{"compound": "gas-phase dissociative electron attachment e⁻ + SiCl3(NEt2) → SiCl2(NEt2)⁻ + Cl", "method": "CCSD(T)//ωB97X-D3(BJ)", "remark": "not checked against measurements", "thermochemical threshold at 0 K [eV]": 2.45}
{"compound": "perovskite (BaTiO3)_8 containing 6 Ba-site Sr and 6 Ti-site Hf", "system": "one quasi-random cell, stress-free, space group Cc", "method": "r2SCAN+rVV10", "remark": "not checked against measurements", "average Ti bond length [angstrom]": 1.952, "shortest bond distance involving titanium [angstrom]": 1.840, "effective co-ordination number of titanium": 5.4, "greatest distance of any Ti atom from its ideal site [angstrom]": 0.15, "greatest distance of any O atom from its ideal site [angstrom]": 0.48}
{"compound": "MgZn7Se8", "space_group": "F-43m", "system": "Mo on Zn's site, an ordered alloy, on the 4b site with 4 Se neighbours at a mean 2.47 Å", "method": "DD-RSH-CAM", "emission linewidth at 300 K for hole capture by the 0 charge state [eV]": 0.33}
{"compound": "cubic Sc2O3", "system": "H_{i} defect, net spin 1 μB at charge 0 and 0 μB at charge -1", "method": "hybrid DFT (HSE06)", "remark": "one charge is never the lowest (negative U)", "mass-weighted displacement ΔQ between charge states 0 and -1 [amu^½ Å]": 2.40, "maximum atomic displacement between charge states 0 and -1 [angstrom]": 0.15}
{"compound": "corundum (Al2O3)", "system": "Cl_{O}-Ge_{Al} pair, in its lowest form at each charge", "method": "DFT (r2SCAN)", "remark": "the supercell may bias an open shell's anisotropy; not checked against measurements", "linear strain dependence of the formation energy under in-plane biaxial tension on (001), defect charge -1, Fermi level pinned at the valence band edge [meV/%]": -818, "strain derivative of the defect formation energy for uniaxial stress along [100] (tensile strain positive), charge state -1, E_F at the VBM, minimum over defect orientations [meV/%]": -324, "maximum strain derivative of the defect formation energy over orientations, uniaxial tension along [100], charge state -1, Fermi level at the VBM [meV/%]": -251}
{"compound": "Si-rich a-SiN:H with 13 at.% H (Si52N56H16 model)", "system": "reaction Si-Si + NH3 → Si-NH2 + H-Si of one molecule with one Si-Si bond, at one 2.37 Å bond picked for a low product, with the attacked Si bonded to 3 N and 1 Si, and the leaving Si to 3 N and 1 Si at angles of 98°, 98° and 117° to the bond", "method": "rev-vdW-DF2 on r2SCAN+rVV10 geometries", "remark": "barely checked against measurements; the glass is a bond-switching model; other bonds change too; probably about 0.2 eV too low, to judge by coupled cluster on molecules; includes the molecule's move from another atom, where it may react more easily", "transition-state energy above the molecule's lowest state beside the bond [eV]": 1.68}
{"compound": "O3 adsorbed on fluorinated hexagonal La2O3(0001), with 15.0 F per nm²", "system": "coverage 0.83 per nm², intact", "method": "HSE06-D3//r2SCAN+rVV10", "remark": "not checked against measurements; one of several forms of this termination; the surface is metastable, as it has a lower form; a bond of the surface opens", "adsorption energy, defined as E(adsorbate/surface) − E(surface) − E(free adsorbate) [eV]": -0.32}
{"compound": "monoclinic HfO2", "space_group": "P21/c", "system": "In on Hf's site next to Ta on Hf's site, in its lowest form at each charge", "method": "HSEsol", "remark": "the supercell may bias an open shell's anisotropy; not checked against measurements", "linear strain dependence of the formation energy under in-plane biaxial tension on (001), defect charge +1, Fermi level pinned at the valence band edge [meV/%]": 37, "slope of defect formation energy vs. tensile strain, uniaxial stress along [100], charge +1, Fermi level at the valence band edge [meV/%]": 23}
{"compound": "InAlP2 (P-4m2) with Cd on 12.5% of the In sites (1.4×10²¹ cm⁻³)", "system": "ordered alloy, periodic array of neutral dopants, at the undoped r2SCAN lattice, no spin-orbit coupling", "method": "TASK on r2SCAN geometries", "remark": "not checked against measurements", "doped-to-undoped band velocity ratio at the Fermi surface, corrected for supercell band folding": 0.93, "retained spectral weight (unfolded band, Fermi surface) [%]": 75, "projection of the band onto Cd atoms at the Fermi surface [%]": 7.4, "contribution of the replaced host atom to the band at the Fermi surface before doping [%]": 2.1}
{"compound": "GaN", "space_group": "P6_3mc", "system": "Ge on Ga's site at the perfect basal screw dislocation, Burgers vector 1/3⟨11-20⟩, line along ⟨11-20⟩, core structure: shuffle set, in the middle of a six-membered ring, one defect per 12.7 Å of line", "method": "DFT (r2SCAN)", "shortest bond length of Ge at the dislocation core in the +1 charge state [angstrom]": 1.86, "Löwdin charge on Ge at the dislocation core in charge state +1 [e]": 1.25, "lowest-energy site to core center distance (q = +1) [angstrom]": 4.0, "excess Voronoi volume of its most stable site in the clean dislocation core, for charge state +1 [%]": 0.1}
{"compound": "a Ga vacancy with added 3 H near the interface of Al2O3 on GaN(0001)", "system": "0.8 Å into the GaN from interface 1, the Ga face, (0001), of GaN against Al2O3", "method": "hybrid DFT (HSE06)", "remark": "one site in one model; the defect moves or rebonds away from this site", "net spin moment, q = +3 [Bohr magnetons]": 1, "largest atomic Hirshfeld spin population, on N, charge state +3 [Bohr magnetons]": 0.63}
{"compound": "a Si vacancy near the interface of Si4O5N2 on Si(001)", "system": "7.7 Å into the Si from interface 1, at a site bonded to 4 Si", "method": "TASK", "remark": "one site in one model; the same calculation in HSE06 missed its lab check", "ε(-1/-2) − E_VBM, Si [eV]": 0.88}
{"compound": "gas-phase abstraction Al(CH3CH(CH3)O)(CH3)2 + O -> Al(CH3C(CH3)O)(CH3)2 + OH", "method": "r2SCAN-D4//ωB97X-D3(BJ)", "ΔH_rxn at 298 K [kJ/mol]": -72.0}
{"compound": "IrSi", "space_group": "Pnma", "system": "dissolved Nb, rich limits set by the pure elements or spontaneous vacancies, ignoring other compounds", "method": "optB86b-vdW on r2SCAN geometries", "remark": "the same calculation in r2SCAN missed its lab check; this route is in doubt", "Ir-rich equilibrium activation enthalpy of diffusion via V_Ir, with its most stable site as the zero of energy [eV]": 5.02, "equilibrium E_a for Ir-vacancy-assisted diffusion from the ground-state site, Si-rich [eV]": 3.04}
{"compound": "baddeleyite (ZrO2)", "system": "Mg_{Zr}-Vac_{O} pair, charge +1, spin 1/2, on the O site with 3 Zr at a mean 2.09 Å, about C1 symmetry, nucleus: Zr with 7 O at 2.04 to 2.28 Å, 4.64 Å from the atom with the most spin", "method": "r2SCAN on HSE06 geometries", "remark": "this charge is never the stable one", "C_Q(⁹¹Zr) [MHz]": -24.3, "integrated spin magnetization in the atom's Voronoi volume [electrons]": 0.002}
{"compound": "rutile GeO2", "space_group": "P42/mnm", "system": "Ga on Ge's site next to interstitial H, charge 0, atom: Ga with 6 O at 1.88 to 2.06 Å, part of the defect", "method": "PBEsol ΔSCF on r2SCAN geometries", "remark": "such values missed their lab check, which had only other elements", "Ga 2p core-level binding energy shift relative to substitutional Ga on the Ge site in charge state -1 [eV]": 0.59}
{"compound": "amorphous In-Zn oxide (In:Zn = 1:5)", "system": "O atom (bonded to 1 In and 3 Zn; 3.69 Å from the defect) at two interstitial H from a split H2 (charge 0; as one H on metal and a hydroxyl; the metals nearest to either H are Zn at 1.6 Å, Zn at 2.4 Å, Zn at 2.5 Å, In at 2.6 Å and In at 2.7 Å)", "method": "HSE06 on r2SCAN geometries", "remark": "such values missed their lab check; a learned potential made the glass; includes a lasting rearrangement of the glass", "¹⁷O quadrupolar coupling constant C_Q [MHz]": 4.29}
{"compound": "low-density amorphous form of SiO2", "system": "reaction Si-O + H2 → Si-H + H-O of one molecule with one Si-O bond, at one 1.64 Å bond picked for a low product, with the attacked Si bonded to 4 O, and the leaving O to 2 Si at an angle of 134° to the bond", "method": "r2SCAN+rVV10", "remark": "this method missed its lab check on reaction energies; the glass is a bond-switching model", "reaction free energy (25 °C, 1 bar of each gas) [eV]": 0.97, "reaction free energy (400 °C, 1 bar of each gas) [eV]": 1.43, "reaction free energy (900 °C, 1 bar of each gas) [eV]": 2.04}
{"compound": "clean Si-Co-Si trilayer-terminated CoSi2(111)", "system": "C atom (bonded to H and 2 C; one of 4 alike) of intact adsorbed ZrCp(NMe2)3, coverage 0.91 per nm²", "method": "PBEsol ΔSCF on r2SCAN+rVV10 geometries", "remark": "its lab check passed, but had no case like this; partly dissociated, with a bond stretched by over 18%; the hole is probably overscreened in this small cell; a charge-transfer final state, so the main line may lie higher", "BE(C 1s) relative to the Fermi edge with single-line experimental calibration [eV]": 283.97}
{"compound": "Si(100)-(2×1):F with F–Si–Si–F dimers", "system": "Al atom (bonded to 3 C, and to F of the surface) of intact adsorbed AlMe3, coverage 0.85 per nm²", "method": "r2SCAN ΔSCF on r2SCAN+rVV10 geometries", "remark": "its lab check passed, but had no case like this; its calibration, in a metal, may not carry over; at best metastable, as a reacted form is lower", "Al 2p3/2 core-level binding energy (CLBE, from the surface's pre-adsorption vacuum level, aligned to one measured peak) [eV]": 78.10}
{"compound": "perovskite SrHfO3 with 2 Na for Sr and 1 O vacancy in 8 formula units", "system": "lowest arrangement found, stress-free, space group Pm, pseudocubic axes a ≤ b ≤ c", "method": "DFT (LDA)", "remark": "not checked against measurements", "lattice parameter along the a axis [angstrom]": 4.004, "lattice parameter b [angstrom]": 4.023, "unit-cell edge length c [angstrom]": 4.048, "cell volume divided by the number of formula units [Å³]": 65.20, "mean interoctahedral B–X–B bond angle [degrees]": 155.3, "largest cell-angle deviation Δθ_max from 90° [degrees]": 0.5}
{"compound": "SiO2/4H-SiC (polar faces)", "system": "C atom (bonded to 3 Si at 1.78 Å; 2.0 Å from the defect's centre; 3.2 Å into the 4H-SiC from the interface at the C face (000-1) of 4H-SiC) at a Si vacancy (charge -3; spin moment 1 μB; 3.8 Å into the 4H-SiC from the interface at the C face (000-1) of 4H-SiC) in a stack", "method": "PBEsol ΔSCF on HSE06 geometries", "remark": "atoms' shifts narrowly missed their lab check; one small model of the interface; the mean of any spin-split line", "ΔBE (C 1s, same atom, with defect minus without) [eV]": -2.94}
{"compound": "VN", "space_group": "P-6m2", "system": "dissolved Fe, rich limits set by the pure elements or spontaneous vacancies, ignoring other compounds", "method": "RPBE on r2SCAN geometries", "remark": "the same calculation in r2SCAN missed its lab check", "equilibrium E_a for V-vacancy-assisted diffusion from the ground-state site, V-rich [eV]": 6.16, "equilibrium E_a for V-vacancy-assisted diffusion from the ground-state site, N-rich [eV]": 4.22}
{"compound": "tetragonal (P42/nmc) ZrO2 with Si on 6.25% of the cation sites and Sn on 6.25% of the cation sites", "system": "stress-free, one quasi-random Zr28Si2Sn2O64 cell", "method": "DFT (PBEsol)", "remark": "the same calculation in r2SCAN+rVV10 missed its lab check; the monoclinic phase is strongly distorted; a more distorted form of the stress-free monoclinic phase is lower", "energy relative to the monoclinic phase [meV per formula unit]": -11.4}